Within BEEF-vdW, Rb₂MgCdF₆ [Fm3̄m, No. 225] (remark: doubtful: it includes the strain energy of another functional's geometry) is found to have a ΔH_f of -3.0 eV per atom.
Ti₂V₂N [P4/mmm, No. 123] was studied in HISS, where its cell volume per atom equals 13 Å³/atom.
The (010) surface of La2IrPd [P21/m] (6.5 Å film) was studied in N12, where its density of states within about 0.2 eV of the Fermi energy equals 0.825 states/eV per atom.
Mg₂Y₃In (110) [P4/mmm, No. 123] (8.0-Å-thick slab) was studied in PBEsol, where its density of states within about 0.2 eV of the Fermi energy equals 1.096 states/eV per atom.
GaAl₂BP₄ [P3m1, No. 156] was studied in r²SCAN, where its ΔH_f equals -0.4 eV per atom.
Within PBEsol, the point defect Hᵢ× in Sc₄Pt₃Ag [R3̄m, No. 166] (32-atom supercell, referenced to the pure elements) is found to have an E_f of -0.1 eV.
Np₂Pd₂In (100) [P4/mbm, No. 127] (3.8-Å-thick slab) was studied in PBEsol+SOC (remark: not the ground state), where its magnetization M equals 1.6 μB per atom.
Within PET-OMat-S (machine-learned potential), Zr₃Se (110) [I4̄, No. 82] (7.8-Å-thick slab) is found to have a surface energy γ of 1.2 J m⁻².
The point defect Au_Zn (site 4 of 5) in Sr₂PtZn₇ [C222, No. 21] (on 1 of 21 sublattice sites) was studied in PBEsol (remark: doubtful), where its energy of substitution equals -0.8 eV.
Within PBEsol, a (001)-oriented surface of ScGe (scandium monogermanide) [Pnma, No. 62] (10.8-Å-thick slab) is found to have a density of states within about 0.2 eV of the Fermi energy of 0.765 states/eV per atom.
The point defect Cu_Zn in Cd₃ZnSSe₃ [Amm2, No. 38] (on 1 of 4 sublattice sites) was studied in r²SCAN, where its lattice constant a equals 4.191 Å, its unit-cell parameter b equals 8.350 Å, its c equals 11.97 Å, its mean distance between the dopant and its 4 nearest neighbours equals 2.431 Å and its relative change in volume per atom equals -0.665 %.
Ta₂IrAl₃ [P6₃/mmc, No. 194] was studied in PBEsol, where its ΔH_f equals -0.6 eV per atom.
CrTiSiN (112̄0) [R3m, No. 160] (4.3-Å-thick slab) was studied in PBEsol, where its density of states within about 0.2 eV of the Fermi energy equals 0.824 states/eV per atom, its electron spin polarization in an energy window around E_F equals -16.79 % and its largest single-site spin moment (m_max) equals 0.414 Bohr magnetons.
The point defect Zr_Ta in L12 TaRh₃ (on 1 of 8 sublattice sites) was studied in PBEsol, where its energy of substitution equals -0.4 eV.
Within LDA, the (11-20) surface of ZrTiAs2 [P-3m1] (9.2 Å film) is found to have a density of states within about 0.2 eV of the Fermi energy of 0.685 states/eV per atom.
The point defect S_O (4-fold site) in BaCoSe₂O₈ [R3̄, No. 148] (on 1 of 24 sublattice sites) was studied in r²SCAN, where its M_tot per cell equals 9 Bohr magnetons and its largest single-site spin moment (m_max) equals 2.660 Bohr magnetons.
Within mBEEF, Sr₃Pd₃GaSn₂ [Amm2, No. 38] (remark: doubtful: it includes the strain energy of another functional's geometry) is found to have a mixing enthalpy with respect to P6̄2m SrPdGa and P6̄2m SrPdSn of 1.285 meV atom⁻¹.
The (100) surface of Sr2CuGaO3S [P4/nmm] (9.6 Å film) was studied in r²SCAN, where its surface energy γ equals 1.0 J m⁻².
The (110) surface of PtAuAgZn [P4mm] (4.1 Å film) was studied in r²SCAN (remark: doubtful), where its density of states within about 0.2 eV of the Fermi energy equals 0.488 states/eV per atom.
TaW3N4 [C2] was studied in r²SCAN, where its theoretical energy gap equals 0.0 eV.
Within r²SCAN, FePt₂Ni (100) [I4̄m2, No. 119] (7.4-Å-thick slab) is found to have a theoretical energy gap of 0.0 eV.
The point defect Zn_Au in Ba₅Au₂O₈ [I4/mmm, No. 139] (on 1 of 4 sublattice sites) was studied in PBEsol+D3(BJ), where its M_tot per cell equals 0.991 Bohr magnetons and its largest single-site spin moment (m_max) equals 0.207 Bohr magnetons.
Within optB86b-vdW+U, Mn₂SCl₂ [C2/m, No. 12] is found to have a largest single-site spin moment (m_max) of 4.579 Bohr magnetons.
Within HSE06, the point defect V_S× in HgS (mercuric sulfide) [P4₂/mnm, No. 136] (32 atoms per supercell) is found to have a theoretical largest E_g near the Fermi energy of 1.318 eV and a theoretical E_gap (HOMO-LUMO) of 1.318 eV. In experiments on undoped HgS (P3121), the band gap is 2.1 eV (red form).
Within r²SCAN, a (001)-oriented surface of GaSb (gallium antimonide) [P4₂/mnm, No. 136] (8.7-Å-thick slab) is found to have an IP of 5.0 eV. As measured, GaSb (F-43m) has an ionisation energy of 4.76 eV.
Within HSE06, the point defect V_Ta× (4-fold site) in BaTa₅O₈ [P4/m, No. 83] (28 atoms per supercell) is found to have a density of states within about 0.4 eV of the Fermi energy of 0.164 states/eV per atom.
Within HSE06, HfIrGe (112̄0) [P6₃mc, No. 186] (10.6-Å-thick slab) (remark: doubtful: the cells may differ in a second way, such as a distortion that only some of them made, so their differences needn't come from the stated change) is found to have a density of states within about 0.2 eV of the Fermi energy of 0.207 states/eV per atom.
A neutral Si-on-Mo antisite in MoSi2C3 [P63mc] (48-atom cell, from the pure elements) was studied in HSE06 (remark: doubtful: it includes the strain energy of another functional's geometry), where its E_f equals -0.7 eV.
The (10-10) surface of MgPb2Se3 [P-3m1] (7.2 Å film) was studied in PBEsol, where its IP equals 4.9 eV.
PtAgCu2 [P4/mmm] was studied in PBEsol, where its Debye temperature from elastic wave velocities equals 289.5 K.
Within HSE06, a (100) film of La3GeN (about 10 Å thick (on the ordered crystal's own axes), with Gd for the outermost La) is found to have a density of states within about 0.2 eV of the Fermi energy of 0.534 states/eV per atom, an electron spin polarization in an energy window around E_F of 27.54 % and a largest single-site spin moment (m_max) of 6.892 Bohr magnetons.
The point defect Nb_Mg× in MgNbPt₂ [P4/mmm, No. 123] (32 atoms per supercell) was studied in r²SCAN, where its average outward displacement of the defect's nearest neighbors equals -0.003 Å and its maximum host-atom displacement Δr_max equals 0.055 Å.